First-principles data

In2SeSH2 (P1), 1 + 1 superlattice by r2SCAN+D3(BJ) → formation energy -0.45 eV/atom
CoNiIr4Si4 (P-3m1), 2 + 2 superlattice by HSE06 → formation energy -0.66 eV/atom
TiNbAl2 (P4/mmm), 3 + 3 superlattice by PBEsol → formation energy -0.36 eV/atom
Re2AlGaSi2 (P21/m), 2 + 2 superlattice by r2SCAN → formation energy -0.43 eV/atom
Cu4Sn2BiSb (P-6m2), 1 + 1 superlattice by MS2 (remark: doubtful: it includes the strain energy of another functional's geometry) → formation energy -0.02 eV/atom
Nb4FeCu (P4/mbm), 2 + 2 superlattice by MS-PBEl (remark: doubtful: it includes the strain energy of another functional's geometry) → formation energy 0.02 eV/atom
ZnAsP (I212121) by HSE06 (remark: doubtful: it includes the strain energy of another functional's geometry) → formation energy -0.18 eV/atom
Pt2CoNi2Al3 (R3m) by r2SCAN (remark: doubtful: it includes the strain energy of another functional's geometry) → formation energy -0.63 eV/atom
Y6HfTiO2 (Pmma), 2 + 2 superlattice by PBEsol → formation energy -1.10 eV/atom
LaIr2AsSi (I4mm) by r2SCAN → formation energy -0.98 eV/atom
TaTeSe3 (Ama2) by HSE06 → formation energy -0.49 eV/atom
Ni2N (Pnnm) by PBEsol → formation energy 0.12 eV/atom